Simulation summary

formula	system	method	remark	initial-state adsorption energy Ead (negative for binding) [eV]	E_rxn (non-interacting products minus non-interacting reactants) [eV]	adsorbed product complex energy with respect to the isolated reactants [eV]	energy required to desorb the volatile reaction product [eV]
Ge(111) surface with each topmost Ge atom bonded to one H atom	etch step (*Ge)SiH2Cl + HCl(g) → *GeH + SiH2Cl2(g) (HCl breaking the last Si-Ge back bond), cell area 1.25 nm²	HSE06-D3(BJ)//r²SCAN+rVV10 with a ωB97M-V cluster correction	not checked against measurements	-0.21	-0.44	-0.75	0.31